{"compound": "Cl6 Li1 Mo1 Rb2(221)", "space_group": "Fm-3m", "method": "r²SCAN+U+rVV10", "surface energy γ [J m-2]": 0.3}
{"compound": "Ni3B", "space_group": "Pnma", "system": "(110) surface, no spin", "method": "DFT (r2SCAN)", "surface energy γ [J m-2]": 2.6}